Computed values

Task: estimate the PET-MAD-S 1.6 (machine-learned potential) result for CsZnBiF6 [P312].
Answer: E_f -2.7 eV atom⁻¹

Q: What does r2SCAN meta-GGA give for Sc2TiMnAu8 [I4/mmm]?
A: The electronic density of states near the Fermi level (within about 0.4 eV) is 0.335 states/eV per atom, the spin polarization near the Fermi level is 4.87 % and the largest atomic spin magnetic moment is 4.371 μ_B.

Task: estimate the r2SCAN meta-GGA result for BaSr2Mg [P4mm].
Answer: crystallographic density Dx 2.830 g cm⁻³, average distance from each atom to its closest neighbor 3.835 Å, cell length a 4.327 Å, lattice parameter c 10.56 Å and ⟨d⟩ from the Mg site to its 8 NNs 3.701 Å

Task: estimate the r2SCAN+SOC result for Ti4CAs2N [P-3m1].
Answer: electronic density of states near the Fermi level (within about 0.2 eV) 0.480 states/eV per atom

Task: estimate the vdW-DF3-opt1 result for Cs4Sr4AsPBi2 [I4mm].
Answer: directionally averaged hole effective mass (harmonic mean) 0.767 m_e and enthalpy of mixing ΔH_mix from the P4mm end members Cs2Sr2AsBi and Cs2Sr2PBi -0.091 meV per atom

Task: estimate the DFT (PBEsol) result for In2GaAl3P6 [P3m1].
Answer: volume 22 Å³/atom

Q: What does HISS give for CuPN2 [I-42d]?
A: The calculated VBM–CBM gap is 4.0 eV.

Task: estimate the r2SCAN meta-GGA result for LuSc3S4F4 [I4mm].
Answer: E_f -3.1 eV atom⁻¹

Task: estimate the DFT-LDA result for Mn3Si (trimanganese silicide) [Pm-3n].
Answer: total magnetic moment per atom 0.2 μB/atom

Q: What does DFT (PBEsol) give for Ta3Ir5 [Amm2] (at 3 GPa)?
A: The volume is 15 Å³/atom.

Task: estimate the r2SCAN meta-GGA result for Cd4ZnS4Se [R3m] (+3.6% biaxial strain in the (0001) plane).
Answer: volume 26 Å³/atom

Task: estimate the r2SCAN meta-GGA result for Rb4BeAs2 [R-3m] (in the Cs4BeAs2 lattice).
Answer: calculated Eg (direct) 0.913 eV

Task: estimate the r2SCAN meta-GGA result for TiCu [Pmma] (remark: doubtful: it relaxed to a cell whose proportions differ from the given one's by over 8%).
Answer: total magnetic moment per atom 0.4 μB/atom

Q: What does SevenNet-l3i5 (machine-learned potential) give for Sn7Ge6Si3 [Pm]?
A: The volume is 28 Å³/atom.

Q: What does CHGNet 0.3.0 (machine-learned potential) give for SrCu2O2 [I41/amd] (under uniaxial strain of +1.6% in the [110] direction)?
A: The total energy per atom referenced to zero strain is 0.581 meV per atom and the uniaxial stress σ (positive in tension) is 0.805 GPa.

Task: estimate the LDA+SOC result for Sn2Si3 [Imm2] (at 6 GPa).
Answer: electronic density of states near the Fermi level (within about 0.2 eV) 0.081 states/eV per atom